Computed values

Formula & Symmetry & Method & Field gradient Vzz (C) [×10²¹ V/m²] & Field gradient's asymmetry (C) & Field gradient Vzz (Bi) [×10²¹ V/m²] & Field gradient's asymmetry (Bi) & Quadrupole coupling size (Bi) [MHz] & Highest NQR line (Bi) [MHz] \\
\hline
Zr4CBi2N & #164 & DFT-r2SCAN & 0.14 & 0.00 & -44.2 & 0.00 & 451 & 75.2 \\